Calculated properties

compound, symmetry, case, experimental value, theory, remark, result
Ag2AlAsS4, "P1, #1", "neutral S vacancy (site 2 of 4), 32-atom supercell, elemental reference states", -, vdW-DF, doubtful: it includes the strain energy of another functional's geometry, formation energy E_f 1.1 eV
MgFe4Rh5, P4/mmm, "(110) surface, 6.3 Å film", -, r2SCAN meta-GGA, -, D(E) averaged from about 0.2 eV below to about 0.2 eV above EF 0.545 states/eV per atom; spin polarization ratio near the Fermi energy -55.59 %; largest on-site spin moment 3.486 Bohr magnetons
CuAu-ordered CuInS2, -, "substitutional Bi on the In site, 1 in every 8 substituted", undoped CuInS2 (I-42d): band gap 1.56 eV, PBEsol+U, -, calculated widest band gap in the vicinity of the Fermi level 0.934 eV; calculated E_LUMO − E_HOMO 0.934 eV
CuGeP2 (110) surface, "I-42d, #122", film 3.7 angstroms in thickness, -, optB88-vdW, -, D(E) averaged from about 0.2 eV below to about 0.2 eV above EF 0.676 states/eV per atom
BaIrO3 (10-10) surface, "P63mc, #186", film 19.8 angstroms in thickness, -, mBEEF, doubtful: it includes the strain energy of another functional's geometry, surface energy per unit area 0.5 J m⁻²
MgTaRh2, "I4/mmm, #139", "neutral Ta vacancy, 32-atom supercell, elemental reference states", -, HSE06 hybrid DFT, doubtful: it includes the strain energy of another functional's geometry, formation energy E_f 2.5 eV
Cd5Hg2Se7, P1, "neutral Hg-on-Cd antisite (site 3 of 5), 28-atom cell, from the pure elements", -, r2SCAN+D3(BJ)-ATM, -, formation energy E_f 1.0 eV
FrSrF3, "Pm-3m, #221", -, -, DD-r2SCANH, -, calculated widest band gap in the vicinity of the Fermi level 11.08 eV; calculated E_LUMO − E_HOMO 11.08 eV
TiNb, P4/nmm, -, -, r2SCAN meta-GGA, -, unit cell dimension a 3.285 Å; lattice constant c 6.514 Å; density ρ 6.652 g/cm³; mean nearest-neighbour (NN) spacing 2.813 Å; min. internuclear distance 2.802 Å
Co5Al2Ga4, Imm2, -, -, DFT (PBEsol), -, formation energy -0.4 eV/atom
Re2SSeTe2, "P-1, #2", "nanosheet, 1 layer thick", -, HSE06+D3(BJ), doubtful, electron band mass 3.18 m0
MnPd2O6, "P-31m, #162", -, -, DFT (PBEsol), -, largest on-site spin moment 2.877 Bohr magnetons